Computed values

Compound & Case & Method & Result \\
\hline
the transition state of the gas-phase silylation SiF4 + SiHCl3 → SiCl3SiF3 + HF & singlet path & ωB97X-D3(BJ) & breaking silicon–fluorine bond distance 1.86 Å; Mayer bond order (MBO) of the Si–F bond being broken 0.62; breaking hydrogen–silicon bond distance 1.84 Å; Mayer bond order (MBO) of the H–Si bond being broken 0.32; Si–Si bond-forming distance 2.60 Å; Mayer bond order of the forming Si-Si bond 0.57 \\
product-side complex on the gas-phase ligand-exchange pathway from NbHF$_{4}$ + SiH$_{4}$ to NbH$_{2}$F$_{3}$ + SiH$_{3}$F & singlet & ωB97X-D3(BJ) & distance between the Si and F atoms that become bonded in the reaction 1.65 Å; MBO(Si–F) for the bond formed during the reaction 0.86 \\
gas-phase formation of RuH$_{2}$(O)F$_{2}$ and SiH$_{3}$F from RuH(O)F$_{3}$ and SiH$_{4}$ via ligand exchange & - & ωB97X-D3(BJ) & d(Si–F) of the new bond in the second product 1.61 Å; Mayer's bond order for the new silicon-fluorine bond in the second-listed product 1.06; Hirshfeld (stockholder) charge on the second product's Si atom 0.43 e \\
ReF$_{6}$ + SiH$_{2}$I$_{2}$ → ReF$_{5}$I + SiH$_{2}$FI ligand-exchange transition state in the gas phase & doublet path & ωB97X-D3(BJ) & r_Si–F (forming bond) 1.79 Å; Mayer bond order (MBO) of the Si–F bond being formed 0.62 \\
gas-phase formation of RuH(O)F$_{3}$ and SiHCl$_{2}$F from RuOF$_{4}$ and SiH$_{2}$Cl$_{2}$ via ligand exchange & - & ωB97X-D3(BJ) & d(Si–F) of the new bond in the second product 1.59 Å; Mayer's bond order for the new silicon-fluorine bond in the second-listed product 1.15; Hirshfeld (stockholder) charge on the second product's Si atom 0.43 e \\
protonolysis reaction SiF$_{2}$(NH$_{2}$)$_{2}$(g) + NH$_{3}$(g) → SiF(NH$_{2}$)$_{3}$(g) + HF(g) & - & ωB97X-D3(BJ) & R_Si–F (reacting bond in reactant 1) 1.60 Å; MBO(Si–F) for the reacting bond in the first reactant 1.11; atomic charge of Si in the first reactant from Hirshfeld population analysis 0.55 e; r(H-N) for the reacting bond of reactant 2 1.01 Å; second-reactant Mayer bond order for the H–N bond that undergoes reaction 1.00 \\